compound	space group	case	functional	remark	result
LaYPt2	Amm2	-	PET-OMAD-S (machine-learned potential)	-	volume 23.0 Å³ per atom
FeSO4	Pnma	neutral O vacancy (1-fold site), 48-atom cell	HSE	-	calculated widest gap near the Fermi level 3.637 eV; calculated gap between filled and empty levels 3.637 eV; net spin moment of the cell 32 μB; largest spin moment on one atom 3.574 μB
Hf3S3Se2Te	Cm	2D sheet, layer count 1	r2SCAN+D3(BJ)	-	cleavage energy 0.31 J/m²
Ta2C	Pnma	-	AM05	-	density of states within about 0.4 eV of the Fermi level 0.259 states/eV per atom
L12 Au3Cu	-	-	mBEEF	-	density of states within about 0.4 eV of the Fermi level 0.256 states/eV per atom
kesterite-type Cu2ZnGeS4	-	B dopant on a Ge site (B_{Ge}), site fraction 1/4	GGA-PBEsol	doubtful: the moment doesn't fit the electron count, so bands are partly filled on this k-mesh	net spin moment of the cell 0.573 μB; largest spin moment on one atom 0.060 μB
Ca2IrNiO6	C2/m	Pt dopant on an Ir site (Pt_{Ir}), site fraction 1/4	GGA-PBEsol	-	density of states within about 0.4 eV of the Fermi level 0.546 states/eV per atom; spin polarisation near the Fermi level -19.84 %; net spin moment of the cell 2.954 μB; largest spin moment on one atom 0.698 μB
Ba3Pd3Cu	-	slab cut parallel to the (001) plane, thickness ≈ 15 Å, indices referred to the ordered cell, Zn substituted for the outermost Pd	optB88-vdW	-	density of states within about 0.2 eV of the Fermi level 0.606 states/eV per atom
(100)-oriented YPt2GaSi surface	P4/nmm	4.1 Å thick film	PET-OMAD-S (machine-learned potential)	-	surface energy 1.33 J/m²
Ti3Sn	-	slab cut parallel to the (110) plane, around 10 Å in thickness	r²SCAN	-	work function 4.61 eV
La4PoTe3	Pm-3m	neutral La vacancy (next to 2 Po and 4 Te), 32-atom cell, from the pure elements	DFT-LDA	doubtful	formation energy 1.58 eV
Fe6Ge2P	P-62m	-	MACE-MPA-0 (machine-learned potential)	-	elastic constant C44 79.50 GPa; Poisson's ratio (Hill average) 0.331; longitudinal speed of sound in a polycrystal 5.176 km/s; transverse speed of sound in a polycrystal 2.603 km/s; elastic Debye temperature 381.4 K
Zr2VN2	C2/m	-	MACE-MPA-0 (machine-learned potential)	-	lowest optical phonon at the zone centre (negative if imaginary) 121.6 cm⁻¹
Hf4AuGeN2	P-6m2	neutral Au vacancy (V_{Au}), calculated in a cell of 32 atoms	GGA-PBEsol	-	density of states within about 0.4 eV of the Fermi level 0.432 states/eV per atom
Ir3Zn7	P-1	Al substituting for Zn (site 4 of 4), 1 in 21	GGA-PBEsol	-	substitution energy -0.49 eV
ZrTiPt10	C2/m	-	PET-OMat-S (machine-learned potential)	-	volume 15.9 Å³ per atom
TiAu4	I4/m	Hf dopant on an Au site (Hf_{Au}), 6.25% Hf substitution	r2SCAN+SOC	-	density of states within about 0.4 eV of the Fermi level 0.653 states/eV per atom
SnTi3O7	P2_1/m	Bi dopant on a Sn site (Bi_{Sn}), site fraction 1/4	GGA-PBEsol	doubtful	substitution energy 0.79 eV
TaNb2WS8	Pmm2	-	r2SCAN+SOC	-	density of states within about 0.4 eV of the Fermi level 0.496 states/eV per atom
ScIrAu2	P4/mmm	neutral Au vacancy, 32-atom cell	r²SCAN	-	density of states within about 0.4 eV of the Fermi level 0.237 states/eV per atom
BaSrLaTaO6	Cm	-	r²SCAN	-	calculated band gap 4.21 eV
Sr2FeO3Br	P4/nmm	-	PBEsol+DMFT	-	largest lasting moment of a d shell in the paramagnet 4.655 μB; largest instantaneous moment of a d shell 4.687 μB
(010)-oriented Rb4IrO4 surface	C2/m	12.9 Å thick film	HSE03	-	net magnetic moment 0.33 μB per atom
(001)-oriented WGe2 surface	Pnma	8.5 Å thick film	PET-OMat-S (machine-learned potential)	-	surface energy 2.02 J/m²